Computed values

## MnFeO2 (space group C2/m), gap: HSE06, wavelength: 589, thickness: 500
r2SCAN+U with independent particles and HSE06's gap, at long wavelengths results
independent-particle refractive index in the long-wavelength limit: 2.16
Δn(ω→0) in the IPA: 0.024

## MnO(SeO3) (space group P2_1/m)
r2SCAN+rVV10 results
computed band-gap energy: 0.87 eV

## LiRh2Zn (space group Fm-3m)
r²SCAN results
ρ_calc: 9.00 g/cm^3
cohesive energy Ec: 3.69 eV per atom
density of states at the Fermi energy: 0.96 per eV per atom

## RbBaGdH6 (space group Imm2)
r²SCAN results
ρ_calc: 3.96 g/cm^3
E_hull (compound itself excluded from the hull): 114 meV atom⁻¹
cohesive energy Ec: 2.77 eV per atom